Compound & Symmetry & Case & Functional & Remark & Net moment [μB per atom] \\
\hline
VNbO4 & P-421m & spins ferromagnetic & r2SCAN & - & 0.3 \\
Mn$_2$CoNi$_2$ & I4mm, No. 107 & - & PBEsol & doubtful & 0.4 \\
MnBi2P2I2 & R-3m & - & LDA & - & 0.7 \\
FeCl$_3$ & - & two-dimensional structure & LDA+U & - & 0.0 \\